1. AlTi4Ge2AsO16 in Pmma: r2SCAN+rVV10 net magnetic moment μ 0.00 μB/atom